Relaxed structures from a DFT study of MoH2Cp2 adsorbed on Mo(110)

They can include metastable forms and reference structures, such as a clean host or a free molecule. Learned potentials proposed many of the starting structures, and made any amorphous part.

A slab (C10H12Mo101), relaxed in rev-vdW-DF2 with the first 50 atoms held:
123
Lattice="13.6343 0 0 -4.5448 12.8545 0 0 0 25" pbc="T T F"
Mo 0 0 6
Mo 2.727 0 6
Mo 5.454 0 6
Mo 8.181 0 6
Mo 10.907 0 6
Mo -0.909 2.571 6
Mo 1.818 2.571 6
Mo 4.545 2.571 6
Mo 7.272 2.571 6
Mo 9.998 2.571 6
Mo -1.818 5.142 6
Mo 0.909 5.142 6
Mo 3.636 5.142 6
Mo 6.363 5.142 6
Mo 9.089 5.142 6
Mo -2.727 7.713 6
Mo 0 7.713 6
Mo 2.727 7.713 6
Mo 5.454 7.713 6
Mo 8.181 7.713 6
Mo -3.636 10.284 6
Mo -0.909 10.284 6
Mo 1.818 10.284 6
Mo 4.545 10.284 6
Mo 7.272 10.284 6
Mo 0.909 1.286 8.226
Mo 3.636 1.286 8.226
Mo 6.363 1.286 8.226
Mo 9.089 1.286 8.226
Mo 11.816 1.286 8.226
Mo 0 3.856 8.226
Mo 2.727 3.856 8.226
Mo 5.454 3.856 8.226
Mo 8.181 3.856 8.226
Mo 10.907 3.856 8.226
Mo -0.909 6.427 8.226
Mo 1.818 6.427 8.226
Mo 4.545 6.427 8.226
Mo 7.272 6.427 8.226
Mo 9.999 6.427 8.226
Mo -1.818 8.998 8.226
Mo 0.909 8.998 8.226
Mo 3.636 8.998 8.226
Mo 6.363 8.998 8.226
Mo 9.089 8.998 8.226
Mo -2.727 11.569 8.226
Mo 0 11.569 8.226
Mo 2.727 11.569 8.226
Mo 5.454 11.569 8.226
Mo 8.181 11.569 8.226
Mo 0.012 0.022 10.417
Mo 10.006 2.587 10.436
Mo 9.088 5.142 10.448
Mo 5.437 7.694 10.417
Mo -0.91 10.285 10.447
Mo 1.805 10.27 10.435
Mo 7.266 10.288 10.448
Mo 10.907 0.015 10.461
Mo -0.911 2.579 10.469
Mo 1.821 2.574 10.459
Mo 4.558 2.562 10.462
Mo 7.284 2.554 10.473
Mo 0.908 5.143 10.465
Mo 3.634 5.138 10.459
Mo 6.367 5.139 10.454
Mo -1.819 5.152 10.462
Mo -0.011 7.71 10.462
Mo 2.719 7.712 10.469
Mo 8.182 7.717 10.46
Mo 10.884 7.729 10.473
Mo 4.531 10.279 10.462
Mo 9.995 10.28 10.46
Mo 0.928 12.849 10.472
Mo 3.65 12.845 10.488
Mo -1.815 12.852 10.454
Mo 0.923 1.299 12.57
Mo 3.649 1.283 12.579
Mo 11.829 1.324 12.583
Mo 5.46 3.844 12.579
Mo 0.013 3.871 12.605
Mo 2.73 3.854 12.605
Mo 8.191 3.873 12.59
Mo 10.906 3.89 12.58
Mo -0.914 6.429 12.601
Mo 1.808 6.41 12.605
Mo 4.536 6.408 12.57
Mo 7.277 6.405 12.577
Mo 9.97 6.458 12.604
Mo -1.857 9.014 12.604
Mo 0.876 8.986 12.578
Mo 3.605 8.972 12.585
Mo 6.37 8.963 12.57
Mo -2.705 11.57 12.577
Mo -0.015 11.551 12.588
Mo 8.215 11.572 12.57
Mo 6.402 1.254 12.707
Mo 9.121 1.363 12.67
Mo 9.029 9.04 12.749
Mo 2.662 11.509 12.666
Mo 5.472 11.559 12.729
H 9.796 0.96 14.421
H 3.278 10.981 14.403
C 7.265 9.376 14.677
C 5.852 9.838 14.669
C 8.121 10.592 14.676
C 7.209 11.767 14.665
H 5.747 1.702 14.821
Mo 3.82 12.706 14.789
C 5.809 11.31 14.861
H 5.072 9.225 15.134
H 7.522 12.708 15.129
H 7.533 8.515 15.295
H 9.021 10.632 15.296
C 6.517 1.149 15.406
H 1.004 12.006 15.721
H 8.069 2.723 15.775
H 5.291 11.678 15.805
C 7.681 1.732 15.998
C 1.805 12.698 15.967
C 8.246 0.785 16.901
C 2.873 12.465 16.882
H 9.131 0.938 17.512
H 3.017 11.567 17.477
